Formula, System, Method, Remark, net Ir deposition per ALD cycle at 100 °C [atoms/nm²], net Ir deposition per ALD cycle at 200 °C [atoms/nm²], net Ir deposition per ALD cycle at 300 °C [atoms/nm²], net Ir deposition per ALD cycle at 400 °C [atoms/nm²]
"thermal ALD of Ir on Ir(100) from Ir(MeCp)(cod), then CH3OH", "doses: 10 Pa for 2 s then 100 Pa for 10 s, with 5 s purges, cod: 1,5-cyclooctadiene", a mean-field microkinetic model on rev-vdW-DF2 (worse than guessing on published processes), "this model missed its lab check; the model has no sink for the precursor's carbon, so any that stays limits growth; no growth of Ir, with solid C favoured; that may be false, as this functional puts deposition too far uphill", 0.00, 0.00, 0.00, 0.00